Q: What does r2SCAN give for tetragonal CsPt2P2 (I4/mmm)?
A: The volume is 24.6 Å³/atom.

Q: What does r2SCAN give for rhombohedral barium uranate (R-3m)?
A: The volume is 15.0 Å³/atom.

Q: What does r2SCAN give for trigonal Ir3PtB (P-3m1)?
A: The volume is 13.0 Å³/atom.

Q: What does r2SCAN give for LiGdOSe (P4/nmm)?
A: The volume is 17.3 Å³/atom.

Q: What does r2SCAN give for tetragonal Y2Ru2Al (P4/mbm)?
A: The volume is 19.9 Å³/atom.

Task: estimate the r2SCAN result for monoclinic Th2Rh2Pb (C2/c).
Answer: volume 23.4 Å³/atom

Q: What does r²SCAN+rVV10 give for tetragonal LiNiP (P4/nmm)?
A: The volume is 13.1 Å³/atom.

Q: What does r2SCAN give for tetragonal LaIrInSn2 (P4/nmm)?
A: The volume is 25.1 Å³/atom.